First-principles data

We ran RPBE on Ni diffusion along the Σ5(210)[001] STGB in fcc Rh (remark: the same calculation in r2SCAN missed its lab check) and found that its energy of the substitutional Ni above the most stable state of Ni there is 0.00 eV, its energy of the pair of substitutional Ni and a vacancy on Rh sites above the most stable state of Ni there is 1.01 eV and its energy of the Ni interstitial or interstitialcy above the most stable state of Ni there is 0.22 eV.